DFT results

PBEsol on HSE06 geometries gives the Zn-F pair (Zn_Ga–F_i) in hexagonal GaN (charge -1, spin 1/2, about Cs symmetry, nucleus: F with 1 Zn at 1.96 Å, 1 N at 2.19 Å and 2 Ga at 2.20 Å, part of the defect, 2.19 Å from the atom with the most spin) (remark: in a test radical the isotropic part was over 25% off the all-electron value) an isotropic part of the fluorine-19 hyperfine coupling of 192 MHz and a ¹⁹F dipolar hyperfine coupling T (A∥ = A_iso + 2T) of 164 MHz.
DD-PBE0 on HSE06 geometries gives the F-vacancy pair (F_O–Va_Ga) in beta-Ga2O3 (charge -1, spin 1/2, on the Ga site with 4 O at a mean 1.84 Å and the O site with 3 Ga at a mean 1.91 Å, about Cs symmetry, nucleus: F with 2 Ga at 1.95 to 1.96 Å, part of the defect, 7.44 Å from the atom with the most spin) an isotropic part of the fluorine-19 hyperfine coupling of 0.29 MHz, a ¹⁹F dipolar hyperfine coupling T (A∥ = A_iso + 2T) of -0.22 MHz and a ∫(ρ↑ − ρ↓) dV over the atom's Voronoi cell of 0.000 electrons.
HSE06 hybrid DFT predicts that the Ga-F pair (Ga_Zr–F_i) in monoclinic ZrO2 (charge -1, spin 1/2, about C1 symmetry, nucleus: F with 3 Zr at 2.15 to 2.68 Å and 3 O at 2.38 to 2.45 Å, part of the defect, 2.38 Å from the atom with the most spin) (remark: this charge is never the stable one; in a test radical the isotropic part was over 25% off the all-electron value) has an isotropic part of the fluorine-19 hyperfine coupling of -7.25 MHz and a ¹⁹F dipolar hyperfine coupling T (A∥ = A_iso + 2T) of -2.96 MHz.
PBEsol on HSE06 geometries gives the F-F pair (F_O–F_O) in ferroelectric orthorhombic HfO2 (charge -1, spin 1/2, on the O site with 3 Hf at a mean 2.10 Å and the O site with 4 Hf at a mean 2.18 Å, about C1 symmetry, nucleus: F with 3 Hf at 2.12 to 2.30 Å, 1 F at 2.24 Å and 2 O at 2.32 to 2.43 Å, part of the defect, 3.28 Å from the atom with the most spin) (remark: this charge is never the stable one; the electron may be partly the host's own; in a test radical the isotropic part was over 25% off the all-electron value) an isotropic part of the fluorine-19 hyperfine coupling of 59.2 MHz and a ¹⁹F dipolar hyperfine coupling T (A∥ = A_iso + 2T) of 10.3 MHz.
PBEsol on HSE06 geometries gives the F-vacancy pair (F_O–Va_Ge) in α-quartz GeO2 (space group P3_121, No. 152) (charge 0, spin 1/2, about C1 symmetry, nucleus: F with 1 Ge at 1.71 Å, part of the defect, 2.91 Å from the atom with the most spin) (remark: in a test radical the isotropic part was over 25% off the all-electron value) an isotropic part of the fluorine-19 hyperfine coupling of -1.76 MHz and a ¹⁹F dipolar hyperfine coupling T (A∥ = A_iso + 2T) of 3.86 MHz.
r²SCAN on HSE06 geometries predicts that the C-F pair (C_O–F_O) in α-Al2O3 (space group R-3c, No. 167) (charge +1, spin 1, about C1 symmetry, nucleus: F with 2 Al at 1.87 to 1.97 Å, part of the defect, 2.74 Å from the atom with the most spin) (remark: the ground state is unsure; in a test radical the isotropic part was over 25% off the all-electron value) has an isotropic part of the fluorine-19 hyperfine coupling of -0.93 MHz and a ¹⁹F dipolar hyperfine coupling T (A∥ = A_iso + 2T) of 5.31 MHz.
DD-PBE0 on HSE06 geometries gives Si-site vanadium neighboring interstitial F in 4H-SiC (4H polytype, charge +1, spin 1/2, on the quasi-cubic site of Si, about C1 symmetry, nucleus: F with 1 C at 1.44 Å and 1 V at 1.85 Å, part of the defect, 1.85 Å from the atom with the most spin) an isotropic part of the fluorine-19 hyperfine coupling of 12.4 MHz, a ¹⁹F dipolar hyperfine coupling T (A∥ = A_iso + 2T) of 12.8 MHz and a ∫(ρ↑ − ρ↓) dV over the atom's Voronoi cell of 0.018 electrons.
PBEsol on HSE06 geometries gives the Al-F pair (Al_Hf–F_O) in ordered Hf0.5Zr0.5O2 (space group Pc, No. 7) (polar orthorhombic phase, Hf and Zr in alternate (001) planes, charge -1, spin 1/2, on the O site with 2 Hf and 1 Zr at a mean 2.11 Å, about C1 symmetry, nucleus: F with 1 Al at 1.93 Å, 1 Hf at 2.40 Å and 1 Zr at 2.56 Å, part of the defect, 2.56 Å from the atom with the most spin) (remark: in a test radical the isotropic part was over 25% off the all-electron value) an isotropic part of the fluorine-19 hyperfine coupling of 34.2 MHz and a ¹⁹F dipolar hyperfine coupling T (A∥ = A_iso + 2T) of 2.90 MHz.